copper (100) surface, bare before adsorption, with 7.9 × 10¹⁴ H atoms/cm² adsorbed, removal of one surface atom as Cu(g), surface unit cell of 1.01 nm² by r2SCAN+rVV10 (remark: not checked against measurements; a rebuilt layer, which a real surface needn't reach; an upper bound) -> removal energy at the easiest site found, with any ligands taken from the surface 4.48 eV
F adsorbed on clean Ge(100)-p(2×2) with tilted dimers, 15.6 atoms/nm², removal of one surface atom as GeF4(g), surface unit cell of 1.28 nm² by rev-vdW-DF2//r2SCAN+rVV10 (remark: not checked against measurements; a rebuilt layer, which a real surface needn't reach; an upper bound) -> removal energy at the easiest site found, with any ligands taken from the surface 1.06 eV
aluminum (110) surface, bare before adsorption, with 6.7 × 10¹⁴ S atoms/cm² adsorbed, removal of one surface atom as Al(g), surface unit cell of 0.90 nm² by r2SCAN+rVV10 (remark: not checked against measurements; a rebuilt layer, which a real surface needn't reach; an upper bound) -> removal energy at the easiest site found, with any ligands taken from the surface 4.34 eV
initially clean α-Al₂O₃(0001) surface after adsorption of 5.1 HBr molecules per nm², removal of one surface atom as H2O(g), surface unit cell of 1.37 nm² by rev-vdW-DF2//r2SCAN+rVV10 (remark: not checked against measurements; an upper bound) -> removal energy at the easiest site found, with any ligands taken from the surface 2.38 eV
molybdenum (100) surface, bare before adsorption, with 10.1 × 10¹⁴ F atoms/cm² adsorbed, removal of one surface atom as Mo(g), surface unit cell of 0.79 nm² by rev-vdW-DF2//r2SCAN+rVV10 (remark: not checked against measurements; an upper bound; r2SCAN+rVV10's magnetism here may be an artefact) -> removal energy at the easiest site found, with any ligands taken from the surface 8.11 eV
silver (111) surface, bare before adsorption, with 13.9 × 10¹⁴ Cl atoms/cm² adsorbed, removal of one surface atom as AgCl(g), surface unit cell of 0.86 nm² by rev-vdW-DF2//r2SCAN+rVV10 (remark: not checked against measurements; a rebuilt layer, which a real surface needn't reach; an upper bound) -> removal energy at the easiest site found, with any ligands taken from the surface 2.40 eV
O-adsorbed TiN(100) (θ = 5.6 O/nm², initially adsorbate-free surface), removal of one surface atom as NO(g), surface unit cell of 0.71 nm² by rev-vdW-DF2//r2SCAN+rVV10 (remark: not checked against measurements; a rebuilt layer, which a real surface needn't reach; an upper bound) -> removal energy at the easiest site found, with any ligands taken from the surface 5.56 eV
originally bare (101̄0) face of wurtzite-type ZnO after uptake of 1.5 HCl molecules per square nanometer, removal of one surface atom as H2O(g), surface unit cell of 1.34 nm² by r2SCAN+rVV10 (remark: not checked against measurements; an upper bound) -> removal energy at the easiest site found, with any ligands taken from the surface 2.15 eV
initially bare CoSi2(111), ending in a Si-Co-Si trilayer, after adsorbing 3.6 F per nm², removal of one surface atom as CoF3(g), 1.10 nm² cell by r2SCAN+rVV10 (remark: not checked against measurements; an upper bound) -> removal energy at the easiest site found, with any ligands taken from the surface 7.28 eV
hydroxylated monoclinic HfO₂ (001) surface with 7.6 bridging OH/nm², after uptake of 1.9 HCl/nm², removal of one surface atom as H2O(g), surface unit cell of 1.05 nm² by HSE06//r2SCAN+rVV10 (remark: not checked against measurements; an upper bound) -> removal energy at the easiest site found, with any ligands taken from the surface 1.47 eV
Cl-terminated Si(111) (one Cl per top Si atom) with 6.9 Cl per nm² additionally adsorbed, removal of one surface atom as SiCl4(g), surface unit cell of 1.15 nm² by RPBE//r2SCAN+rVV10 (remark: not checked against measurements; a rebuilt layer, which a real surface needn't reach; an upper bound) -> removal energy at the easiest site found, with any ligands taken from the surface -0.44 eV
fluorinated bixbyite In₂O₃(111) at 3.4 bridging F per square nanometre, following replacement of 1.7 O per square nanometre by 2 F apiece, removal of one surface atom as InF3(g), surface unit cell of 1.78 nm² by r2SCAN+rVV10 (remark: not checked against measurements; an upper bound) -> removal energy at the easiest site found, with any ligands taken from the surface 5.93 eV